r2SCAN run on added Be atom in a-SiO₂, net charge +1, mean of per-cell minimum-energy sites (remark: a learned potential made the glass; charge or spin leaves the guest in some cells) finished: Bader charge of Be = 1.77 e, net spin moment = 1 μB